First-principles data

| formula | system | theory | remark | base-10 logarithm of the unimolecular rate constant from the adsorbed state in s⁻¹ at 250 °C |
|---|---|---|---|---|
| a-Si$_3$N$_4$ with an areal density of 4.3 per nm² for NH$_2$ and 4.3 per nm² for NH | reaction [C4H10N]H* + Hf(NMe2)4 → [C4H10N]Hf(NMe2)3* + HNMe2 (Hf(NMe2)4 = tetrakis(dimethylamido)hafnium) at a full inhibitor layer of butylamine (bound by BuNH2 → C4H11N*; 1.7 per nm²), supercell area 1.16 nm², p$_{gas}$ = 10 Pa | transition-state theory on optB88-vdW//r2SCAN+rVV10 | not checked against measurements; an unconfirmed saddle; its edge-sharing tetrahedra may be unusually reactive; one patch of a glass that a learned potential made; other bonds change too; the slab has a lower form; with estimated vibrations | 5.2 |